Relaxed structures from a DFT study of the reaction AsH2C(CH3)3(g) → AsHC(CH3)3* + H* (dissociative adsorption; AsHC(CH3)3 goes to the Ge atom and H to the Sn atom) at the two atoms of one dimer (bare Ge and bare Sn) on otherwise H-covered Ge(001)-2×1

They can include metastable forms and reference structures, such as a clean host or a free molecule. Learned potentials proposed many of the starting structures, and made any amorphous part.

A slab (AsC4Ge111H57Sn), relaxed in r2SCAN+rVV10 with the first 64 atoms held:
174
Lattice="16.001 0 0 0 16.001 0 0 0 27.5" pbc="T T F"
H 2 0.829 6
H 6 0.829 6
H 10.001 0.829 6
H 14.001 0.829 6
H 2 3.171 6
H 6 3.171 6
H 10.001 3.171 6
H 14.001 3.171 6
H 2 4.829 6
H 6 4.829 6
H 10.001 4.829 6
H 14.001 4.829 6
H 2 7.171 6
H 6 7.171 6
H 10.001 7.171 6
H 14.001 7.171 6
H 2 8.83 6
H 6 8.83 6
H 10.001 8.83 6
H 14.001 8.83 6
H 2 11.172 6
H 6 11.172 6
H 10.001 11.172 6
H 14.001 11.172 6
H 2 12.83 6
H 6 12.83 6
H 10.001 12.83 6
H 14.001 12.83 6
H 2 15.172 6
H 6 15.172 6
H 10.001 15.172 6
H 14.001 15.172 6
Ge 2 2 7
Ge 6 2 7
Ge 10.001 2 7
Ge 14.001 2 7
Ge 2 6 7
Ge 6 6 7
Ge 10.001 6 7
Ge 14.001 6 7
Ge 2 10.001 7
Ge 6 10.001 7
Ge 10.001 10.001 7
Ge 14.001 10.001 7
Ge 2 14.001 7
Ge 6 14.001 7
Ge 10.001 14.001 7
Ge 14.001 14.001 7
Ge 0 2 8.414
Ge 4 2 8.414
Ge 8.001 2 8.414
Ge 12.001 2 8.414
Ge 0 6 8.414
Ge 4 6 8.414
Ge 8.001 6 8.414
Ge 12.001 6 8.414
Ge 0 10.001 8.414
Ge 4 10.001 8.414
Ge 8.001 10.001 8.414
Ge 12.001 10.001 8.414
Ge 0 14.001 8.414
Ge 4 14.001 8.414
Ge 8.001 14.001 8.414
Ge 12.001 14.001 8.414
Ge 4.031 0 9.821
Ge 7.968 0 9.819
Ge 12.036 -0.001 9.817
Ge 15.971 0 9.819
Ge 4.028 4 9.82
Ge 7.977 4.004 9.829
Ge 12.027 4.002 9.826
Ge 15.965 4.001 9.823
Ge 4.028 7.999 9.822
Ge 7.977 8 9.825
Ge 12.034 7.998 9.826
Ge 15.96 8 9.825
Ge 4.029 12.002 9.819
Ge 7.978 11.998 9.827
Ge 12.034 12.002 9.82
Ge 15.966 12.002 9.821
Ge 2 0 11.148
Ge 1.997 4.001 11.148
Ge 1.996 8 11.147
Ge 1.998 12.003 11.145
Ge 10.002 15.998 11.136
Ge 10.003 4.019 11.173
Ge 10.004 7.996 11.16
Ge 10.011 11.993 11.16
Ge 5.999 -0.001 11.316
Ge 14.005 -0.001 11.314
Ge 5.997 3.995 11.313
Ge 13.997 4.005 11.32
Ge 6 7.997 11.313
Ge 13.998 8.001 11.334
Ge 5.998 12.007 11.31
Ge 14 11.998 11.318
Ge 1.998 2 12.511
Ge 10.009 1.993 12.498
Ge 1.992 6.001 12.515
Ge 1.992 10.002 12.507
Ge 10.056 9.989 12.53
Ge 1.998 14.001 12.512
Ge 10.005 14.005 12.505
Ge 10.029 6.02 12.562
Ge 6 1.998 12.778
Ge 13.999 1.997 12.771
Ge 5.985 5.996 12.775
Ge 13.964 5.994 12.793
Ge 5.99 10.003 12.762
Ge 13.97 10.01 12.79
Ge 6.001 14.001 12.78
Ge 13.997 14.002 12.774
Ge 8.121 10.024 14.02
Ge 0.112 1.998 14.067
Ge 3.882 1.998 14.068
Ge 8.125 1.987 14.05
Ge 11.887 1.986 14.061
Ge 0.096 5.996 14.058
Ge 3.875 5.997 14.079
Ge 8.093 5.976 14.078
Ge 11.897 9.924 14.148
Ge 0.1 10.009 14.054
Ge 3.878 10.007 14.063
Ge 0.113 14.001 14.068
Ge 3.883 14.002 14.069
Ge 8.121 14.002 14.064
Ge 11.884 14.008 14.066
Ge 11.892 6.08 14.156
Ge 8.847 8.012 15.24
Ge 0.749 0 15.329
Ge 3.244 0 15.331
Ge 11.254 -0.001 15.327
Ge 0.739 4.002 15.326
Ge 3.235 3.993 15.331
Ge 8.796 3.969 15.311
Ge 11.291 4 15.294
Ge 0.717 8.003 15.313
Ge 3.21 8.009 15.313
Ge 0.746 11.998 15.327
Ge 3.242 12.003 15.329
Ge 8.782 12.003 15.31
Ge 11.281 11.995 15.299
Ge 8.759 15.999 15.327
Sn 11.518 8.007 16.023
H 8.221 11.992 16.748
H 0.216 -0.001 16.773
H 3.781 0.001 16.774
H 8.214 0.005 16.767
H 11.786 0.002 16.771
H 8.266 3.914 16.757
H 0.211 3.999 16.772
H 3.766 3.989 16.778
H 11.77 3.952 16.759
H 0.205 8.006 16.765
H 3.715 8.036 16.774
H 0.216 11.997 16.772
H 3.782 11.993 16.772
H 11.768 12.039 16.761
H 6.537 5.503 16.932
H 5.997 8.897 16.866
As 7.359 8.35 17.209
H 5.101 6.337 17.549
C 6.065 5.909 17.829
H 8.822 5.893 18.107
H 7.867 9.48 18.063
H 5.875 5.071 18.507
C 6.952 6.93 18.534
C 8.287 6.325 18.955
H 8.936 7.063 19.432
H 5.292 8.041 19.404
H 8.104 5.522 19.675
C 6.225 7.564 19.713
H 6.843 8.304 20.223
H 5.974 6.782 20.436

A slab (AsC4Ge111H57Sn), relaxed in r2SCAN+rVV10 with the first 64 atoms held:
174
Lattice="16.001 0 0 0 16.001 0 0 0 27.5" pbc="T T F"
H 2 0.829 6
H 6 0.829 6
H 10.001 0.829 6
H 14.001 0.829 6
H 2 3.171 6
H 6 3.171 6
H 10.001 3.171 6
H 14.001 3.171 6
H 2 4.829 6
H 6 4.829 6
H 10.001 4.829 6
H 14.001 4.829 6
H 2 7.171 6
H 6 7.171 6
H 10.001 7.171 6
H 14.001 7.171 6
H 2 8.83 6
H 6 8.83 6
H 10.001 8.83 6
H 14.001 8.83 6
H 2 11.172 6
H 6 11.172 6
H 10.001 11.172 6
H 14.001 11.172 6
H 2 12.83 6
H 6 12.83 6
H 10.001 12.83 6
H 14.001 12.83 6
H 2 15.172 6
H 6 15.172 6
H 10.001 15.172 6
H 14.001 15.172 6
Ge 2 2 7
Ge 6 2 7
Ge 10.001 2 7
Ge 14.001 2 7
Ge 2 6 7
Ge 6 6 7
Ge 10.001 6 7
Ge 14.001 6 7
Ge 2 10.001 7
Ge 6 10.001 7
Ge 10.001 10.001 7
Ge 14.001 10.001 7
Ge 2 14.001 7
Ge 6 14.001 7
Ge 10.001 14.001 7
Ge 14.001 14.001 7
Ge 0 2 8.414
Ge 4 2 8.414
Ge 8.001 2 8.414
Ge 12.001 2 8.414
Ge 0 6 8.414
Ge 4 6 8.414
Ge 8.001 6 8.414
Ge 12.001 6 8.414
Ge 0 10.001 8.414
Ge 4 10.001 8.414
Ge 8.001 10.001 8.414
Ge 12.001 10.001 8.414
Ge 0 14.001 8.414
Ge 4 14.001 8.414
Ge 8.001 14.001 8.414
Ge 12.001 14.001 8.414
Ge 4.033 0 9.824
Ge 7.968 0 9.821
Ge 12.033 0 9.82
Ge 15.971 0 9.819
Ge 4.033 4 9.822
Ge 7.974 4.003 9.828
Ge 12.024 4 9.822
Ge 15.969 3.997 9.815
Ge 4.032 8 9.824
Ge 7.977 8.001 9.827
Ge 12.031 8 9.826
Ge 15.962 8 9.822
Ge 4.033 12.001 9.822
Ge 7.974 11.999 9.828
Ge 12.027 12.002 9.821
Ge 15.97 12.004 9.815
Ge 2 0 11.149
Ge 9.999 0.001 11.144
Ge 1.999 3.996 11.142
Ge 1.996 8 11.145
Ge 1.999 12.004 11.142
Ge 10 4.015 11.168
Ge 10.002 8.001 11.166
Ge 10.003 11.989 11.165
Ge 6.001 0 11.324
Ge 14.004 0 11.313
Ge 6.001 4 11.324
Ge 14 3.993 11.303
Ge 6.004 8.001 11.322
Ge 13.999 8 11.324
Ge 6.001 12 11.324
Ge 14.001 12.007 11.302
Ge 1.998 2.001 12.512
Ge 10.003 1.999 12.509
Ge 1.989 5.995 12.502
Ge 1.991 10.005 12.503
Ge 10.034 9.99 12.547
Ge 1.999 14 12.512
Ge 10.004 14.004 12.508
Ge 10.028 6.015 12.554
Ge 6.002 2.001 12.789
Ge 13.998 1.998 12.77
Ge 5.992 6.004 12.79
Ge 13.973 5.978 12.762
Ge 5.993 9.997 12.79
Ge 13.975 10.023 12.761
Ge 6.002 13.999 12.788
Ge 13.998 14.003 12.769
Ge 0.088 5.985 14.037
Ge 0.089 10.015 14.037
Ge 0.111 1.999 14.066
Ge 3.88 2 14.075
Ge 8.124 1.998 14.075
Ge 11.887 1.99 14.064
Ge 3.865 5.998 14.071
Ge 8.109 5.976 14.097
Ge 11.913 6.055 14.118
Ge 11.915 9.945 14.116
Ge 3.865 10 14.072
Ge 8.116 10.023 14.087
Ge 0.111 14.001 14.065
Ge 3.88 14 14.074
Ge 8.124 14.004 14.073
Ge 11.887 14.011 14.063
Ge 8.947 8.001 15.222
Ge 0.745 0 15.327
Ge 3.24 -0.001 15.333
Ge 8.764 0 15.336
Ge 11.259 0 15.327
Ge 0.735 4.004 15.323
Ge 3.231 3.999 15.333
Ge 8.797 3.983 15.342
Ge 11.296 4.003 15.3
Ge 0.679 7.999 15.28
Ge 3.16 7.998 15.295
Ge 0.736 11.996 15.323
Ge 3.232 12.001 15.332
Ge 8.799 12.016 15.335
Ge 11.298 11.997 15.299
Sn 11.623 8.001 15.944
H 0.169 8 16.732
H 3.774 -0.001 16.777
H 8.226 -0.001 16.779
H 11.796 0 16.77
H 0.199 4.008 16.766
H 3.767 4.01 16.778
H 8.253 3.986 16.787
H 11.8 3.97 16.757
H 3.593 7.997 16.766
H 5.703 9.346 16.775
H 0.2 11.991 16.766
H 3.766 11.995 16.778
H 8.255 12.013 16.781
H 11.799 12.031 16.757
H 0.209 15.999 16.77
H 5.692 6.738 17.075
As 8.269 8.109 17.625
C 5.792 9.432 17.861
H 6.334 10.354 18.087
C 5.773 6.906 18.151
H 8.994 9.28 18.232
H 4.781 9.53 18.266
H 8.939 7.002 18.395
C 6.478 8.218 18.477
H 6.294 6.054 18.595
H 4.757 6.925 18.556
C 6.66 8.39 19.979
H 7.198 9.309 20.22
H 7.191 7.547 20.425
H 5.674 8.448 20.45
